Simulation summary

## tin ditelluride [P-3m1]
r²SCAN+rVV10 results
net magnetic moment μ: 0.0 Bohr magnetons per atom

## Lu31GaO32(O2)16 [Cm]
r2SCAN meta-GGA results
net magnetic moment μ: 0.0 Bohr magnetons per atom

## MgSb4Te7 [P-3m1]
HSE06+D3 results
net magnetic moment μ: 0.0 Bohr magnetons per atom

## TaMnB3 [Cmcm]
r2SCAN meta-GGA results
net magnetic moment μ: 0.0 Bohr magnetons per atom

## Y12Cu5Sb [Immm]
r2SCAN meta-GGA results
net magnetic moment μ: 0.0 Bohr magnetons per atom

## TaSi15B8P8 [C2]
r2SCAN meta-GGA results
remark: the magnetic order is undecided
net magnetic moment μ: 0.0 Bohr magnetons per atom

## RuCu3Si8P12 [P1]
r2SCAN meta-GGA results
net magnetic moment μ: 0.0 Bohr magnetons per atom

## TiMoAs2 [Pmc21]
r2SCAN meta-GGA results
net magnetic moment μ: 0.0 Bohr magnetons per atom

## Ca8Pt7SnF48 [R-3]
r²SCAN0 results
net magnetic moment μ: 0.0 Bohr magnetons per atom

## Pd5PbSi [P4/mmm]
r2SCAN meta-GGA results
net magnetic moment μ: 0.0 Bohr magnetons per atom

## Sillén-type BaBiO2Br [Cmcm]
r²SCAN+rVV10 results
net magnetic moment μ: 0.0 Bohr magnetons per atom

## AgCuGa2O4 [P-6m2]
r²SCAN+rVV10 results
net magnetic moment μ: 0.0 Bohr magnetons per atom